## Al-Sc compound Al3Sc (space group Pm-3m), Pd randomly substituted for Al, 12.0 per 100 lattice sites, or 16% of the Al sites
PBEsol results
typical distance from Pd to the nearest Pd: 2.98 Å
typical distance from Pd to the nearest Sc: 2.86 Å
typical distance from Pd to the nearest Al: 2.73 Å
typical distance from Sc to the nearest Sc: 3.97 Å
typical distance from Sc to the nearest Al: 2.83 Å
typical distance from Al to the nearest Al: 2.80 Å